Crystal; Symmetry; Case; Theory; Remark; Result
GaN(10-10) with coadsorbed OH (one on each surface Ga) and H (one on each surface N); -; etch step *Ga + *NH + HF(g) + H2O(g) → *Ga-F + *NH-H + H2O(g) (HF splitting its H-F bond over Ga and NH, with H2O as the proton's relay), cell area 0.99 nm²; r²SCAN+rVV10; -; "highest occupied level of the slab relative to the vacuum level before reaction -6.52 eV; slab conduction band minimum (CBM) including surface states, relative to vacuum, before reaction -3.64 eV"
[Sc(C6H4O2)(H2O)4]⁺(aq) = [Sc(C6H4O2)(OH)(H2O)3](aq) + H⁺(aq); -; ligand, in any protonation state: catecholate; ωB97M-V/SMD//B3LYP-D4 with no outer waters and a literature proton hydration energy; "this method missed its lab check; the method's mean absolute error on like measurements is 4.1 log units"; "pK_a at 25 °C 4.4; ΔG°_rxn(25 °C) 24.9 kJ mol⁻¹"
wet-etch step in which HF in water breaks the Si-Ge bond of the SiGe cluster model Si(OH)3-Ge(SiH3)3; -; 3 extra explicit H2O, [etchant] = 1 M, associative pathway; ωB97M-V/SMD//B3LYP-D4; "this method missed its lab check; ωB97M-V's barriers for Ge and SiGe are far above those from measured etch rates"; "ΔG‡(25 °C, largest rise from reactants or any earlier minimum) 54.1 kJ mol⁻¹; log10 of the per-bond transition state theory rate in s⁻¹ at 25 °C in 1 M etchant 3.3; log_10 of the per-bond second-order Eyring rate constant (M⁻¹ s⁻¹) at 25 °C in the dilute limit 3.3"
H-covered Si(110); -; those unreacted Si-H bonds that were held in place (9 per cell) around the step H* + H* → H2(g) (at two bonded surface atoms (Ge-H and Ge-H)), 1.3 nm² cell; finite-field PBEsol; "not checked against measurements; the product may have lower forms; each bond is taken as a local mode"; total infrared stretching intensity after the reaction step, polarised perpendicular to the surface 65 km/mol
crystalline GaAlAs2 (P-4m2) with 3.4×10²⁰ cm⁻³ of Te impurities at 1.56% As-site occupancy; -; ordered alloy, periodically repeated neutral dopants, lattice constants fixed at the undoped r2SCAN values, no SOC; LAK on r²SCAN geometries; not checked against measurements; ratio of free-electron concentration to dopant concentration 1
hexagonal La2O3; P-3m1; Hf on La's site next to Hf on La's site, charge +1, spin 1/2, about C1 symmetry, nucleus: Hf with 5 O at 2.02 to 2.12 Å, part of the defect and with the most spin; DD-PBE0 on HSE06 geometries; this charge is never the stable one; atomic spin population (Voronoi partitioning) 0.126 electrons
tetragonal AlInP2; No. 115; Sb-on-In substitution; DD-RSH-CAM; -; "nearest-neighbour distance d_NN of Sb (neighbour: P), charge -1 2.57 Å; displacement of Sb from the lattice site in charge state -1 0.72 Å; nearest-neighbour distance d_NN of Sb (neighbour: P), charge -2 2.57 Å; displacement of Sb from the lattice site in charge state -2 0.83 Å"
Si–N bond-breaking reaction between NH3 and Si(NH2)3-NH2 (silicon nitride in the cluster approximation) under aqueous conditions; -; 3 extra explicit H2O, [etchant] = 1 M, associative pathway; ωB97M-V/SMD//B3LYP-D4; "this method missed its lab check; ωB97M-V's Si-N barriers are far below those from measured etch rates"; "ΔG‡(25 °C, largest rise from reactants or any earlier minimum) 71.8 kJ mol⁻¹; log10 of the per-bond transition state theory rate in s⁻¹ at 25 °C in 1 M etchant 0.2; log_10 of the per-bond second-order Eyring rate constant (M⁻¹ s⁻¹) at 25 °C in the dilute limit 0.2"